First-principles data

Formula	Symmetry	Case	Theory	Remark	Result
K3Bi2V3O12	C2/c	temperature: 300	Boltzmann equation in r2SCAN	-	mean lattice thermal conductivity in r2SCAN at 300 K 1.01 W/(m K); lattice thermal conductivity in its worst direction at 300 K by the Boltzmann equation in r2SCAN 0.85 W/(m K); ratio of the best direction's lattice thermal conductivity to the worst's at 300 K by the Boltzmann equation in r2SCAN 1.48; mean width of the phonons, as a share of their frequency, at 300 K by the Boltzmann equation in r2SCAN 4.93 %; share of the lattice thermal conductivity that is tunnelling between modes at 300 K by the Boltzmann equation in r2SCAN 44.07 %
DyThNi$_3$P$_3$O	#129	-	DFT (r2SCAN)	4f moments left out	magnetic moment 0.00 μB per atom